Calculated properties

HSE06-D3(BJ)//r²SCAN+rVV10 predicts that the reaction O-Ta(NMe2)4* + NH3 → O-Ta(NH2)(NMe2)3* + HNMe2 (co-reactant's ligand exchange; following O-H* + Ta(NMe2)5 → O-Ta(NMe2)4* + HNMe2; the grafted Ta is bonded to one O of the surface) on silanol-terminated SiO2(101) in the α-cristobalite structure, α_OH = 4.9 OH/nm² (single silanols only) (1.63 nm² slab cell) (remark: not checked against measurements) has an adsorption energy before reaction (negative if bound) of -0.51 eV, a reaction energy (from the separated reactants to the separated products) of 0.18 eV, a reaction energy (from the separated reactants to the separated products, at the best site found) of -0.15 eV, a reaction energy (from the separated reactants to the adsorbed products, before desorption) of -0.56 eV and a desorption energy of the gaseous product of 0.74 eV.
HSE06-D3(BJ)//r²SCAN+rVV10 predicts that the reaction SiF4(g) → SiF3* + F* (dissociative adsorption; SiF3 goes to the Si rest atom and F to the Si adatom) at an adatom and the nearest rest atom (bare Si and bare Si) on clean Si(111)-2×2 with adatoms (1.54 nm² cell) (remark: not checked against measurements) has an adsorption energy before reaction (negative if bound) of -0.31 eV and a reaction energy (from the separated reactants to the product) of -1.92 eV.
HSE06-D3(BJ)//r²SCAN+rVV10 gives the etch step (*Ge)GeBr3 + F(g) → *Ge• + GeBr3F(g) (F• breaking the last Ge-Ge back bond; once the site has reacted with 2 Br2) on (2×1) Ge(100) with Br on every dimer atom, one each (lateral cell area of 1.28 nm²) (remark: not checked against measurements; includes the strain of a crowded layer) an adsorption energy before reaction (negative if bound) of -0.72 eV.
RPBE//r²SCAN+rVV10 predicts that the reaction N-Zr(NMe2)3* + N2H4 → N-Zr(NMe2)2(NHNH2)* + HNMe2 (co-reactant's ligand exchange; following N-H* + Zr(NMe2)4 → N-Zr(NMe2)3* + HNMe2; the grafted Zr is bonded to one NH and one NH2 of the surface) on β-Si3N4(0001) with 6.0 NH2 and 6.0 NH per nm² (1.50 nm² cell) (remark: not checked against measurements; includes a rearrangement of the surface) has an adsorption energy before reaction (negative if bound) of -0.28 eV.
RPBE//r²SCAN+rVV10 predicts that the reaction Zn(CH3)2(g) → ZnCH3* + CH3* (dissociative adsorption; ZnCH3 goes to the Sb atom and CH3 to the Ga atom) at two bonded surface atoms (bare Ga and bare Sb) on clean GaSb(110) (1.58 nm² cell) (remark: not checked against measurements) has an adsorption energy before reaction (negative if bound) of 0.33 eV and a reaction energy (from the separated reactants to the product) of -0.24 eV.
rev-vdW-DF2//r²SCAN+rVV10 gives the etch step SF6(g) → 4 F (each on 1 Si) + SF2 (on 1 C) (SF6 breaking its S-F bond) on uncovered 4H-SiC(11-20) (lateral cell area of 1.07 nm²) (remark: not checked against measurements) an adsorption energy before reaction (negative if bound) of -0.23 eV.
r²SCAN+rVV10 predicts that the reaction N-GaMe2* + NH2 → N-GaMe(NH2)* + Me (ligand's substitution by a radical; following N-H* + GaMe3 → N-GaMe2* + CH4; the grafted Ga is bonded to one N and one NH2 of the surface) on GaN(10-10) passivated with NH2 on Ga and H on N, one on each top-layer atom (0.99 nm² slab cell) (remark: not checked against measurements) has an adsorption energy before reaction (negative if bound) of -0.22 eV, a reaction energy (from the separated reactants to the separated products) of -0.88 eV, a reaction energy (from the separated reactants to the adsorbed products, before desorption) of -1.12 eV and a desorption energy of the gaseous product of 0.24 eV.
r²SCAN+rVV10 predicts that the ligand transfer Cl* + Hacnac → acnac* + HCl (acnac = 4-iminopent-2-en-2-olate), which hands acnac to a top Cu atom (originally bonded to 3 Cl) on (110) CuCl surface (lateral cell area of 1.60 nm²) (remark: not checked against measurements; other bonds change too; the whole slab distorted, so it may not be the real surface) has an adsorption energy before reaction (negative if bound) of -1.19 eV.
RPBE//r²SCAN+rVV10 gives the etch step O2(g) → 2 O (each on 1 Ti) (O2 breaking its O-O bond) on bare TiN(100) surface (lateral cell area of 1.16 nm²) (remark: not checked against measurements) an adsorption energy before reaction (negative if bound) of -2.41 eV and a reaction energy (from the separated reactants to the product) of -5.39 eV.
HSE06-D3(BJ)//r²SCAN+rVV10 predicts that the etch step CH3F(g) → CH3 (on 1 O) + F (on 3 La), with the surface's La-O formed (CH3F breaking its C-F bond) on hexagonal La2O3, clean (0001) surface (periodic slab with a lateral area of 1.20 nm²) (remark: not checked against measurements) has an adsorption energy before reaction (negative if bound) of -0.40 eV and a reaction energy (from the separated reactants to the product) of -1.59 eV.
HSE06-D3(BJ)//r²SCAN+rVV10 gives the etch step *GeF + HF(g) → *GeF-F + H (on 1 O) (HF splitting its H-F bond) on fluorinated rutile GeO2(110) slab with a terminal F density of 5.6 nm⁻² and a bridging F density of 5.6 nm⁻² (periodic slab with a lateral area of 1.07 nm²) (remark: not checked against measurements; sensitive to the slab's thickness) an adsorption energy before reaction (negative if bound) of -0.28 eV.
ωB97M-V//r²SCAN+rVV10 gives the ligand transfer F* + Ga(CH3)3 → CH3* + GaF(CH3)2, which hands CH3 to a top Hf atom (originally bonded to 6 F) on (100) HfF4 surface (lateral cell area of 1.52 nm²) (remark: not checked against measurements) an adsorption energy before reaction (negative if bound) of -1.01 eV, a reaction energy (from the separated reactants to the separated products) of 0.93 eV, a reaction energy (from the separated reactants to the adsorbed products, before desorption) of -1.13 eV and a desorption energy of the gaseous product of 2.06 eV.
r²SCAN+rVV10 predicts that the ligand transfer F* + HCOOH → HCOO* + HF, which hands HCOO to a top Zr atom (originally bonded to 5 F and 3 O) on fluorinated monoclinic ZrO2(-111), with 18.0 F per nm² (1.33 nm² cell) (remark: not checked against measurements; the starting site has a lower form; the surface is metastable, as it has a lower form) has an adsorption energy before reaction (negative if bound) of -1.23 eV, a reaction energy (from the separated reactants to the adsorbed products, before desorption) of -0.41 eV and a reaction energy (from the separated reactants to the separated products, in the surface's lowest form found) of -0.42 eV.
rev-vdW-DF2//r²SCAN+rVV10 gives the reaction Al(CH3)3(g) → Al(CH3)2* + CH3* (dissociative adsorption; Al(CH3)2 goes to the In rest atom and CH3 to the In adatom) at an adatom and the nearest rest atom (bare In and bare In) on clean (2×2)-reconstructed InN(0001) with indium adatoms (1.30 nm² slab cell) (remark: not checked against measurements; its electronic state is in doubt) an adsorption energy before reaction (negative if bound) of -0.91 eV and a reaction energy (from the separated reactants to the product) of -0.60 eV.
rev-vdW-DF2//r²SCAN+rVV10 predicts that the reaction O-H* + AlCl3 → O-AlCl2* + HCl (first ligand exchange) on hydroxylated monoclinic HfO2(-111), with 2.3 terminal OH, 2.3 bridging OH and 2.3 H2O per nm² (periodic cell with a 1.31 nm² cross section) (remark: not checked against measurements; includes a rearrangement of the surface; other bonds change too) has an adsorption energy before reaction (negative if bound) of -2.60 eV.
r²SCAN+rVV10 gives the reaction SiH2(g) → SiH2* (addition to dangling bonds; the Si atom bridges the two sites) at two neighbouring top atoms (bare C and bare C) on otherwise hydrogen-terminated diamond(111) (0.88 nm² slab cell) (remark: not checked against measurements; a structure isn't fully relaxed; its electronic state is in doubt; one of the step's bonds has already formed) an adsorption energy before reaction (negative if bound) of -2.84 eV.
RPBE//r²SCAN+rVV10 gives the ligand transfer O* + MoF6 → O-MoF5* + F*, which hands F to a top Al atom (originally bonded to 3 O) on bare amorphous Al2O3 surface (lateral cell area of 1.11 nm²) (remark: not checked against measurements; a ligand has nearly transferred in the adsorbed state; one patch of a glass that a learned potential made) an adsorption energy before reaction (negative if bound) of -1.25 eV.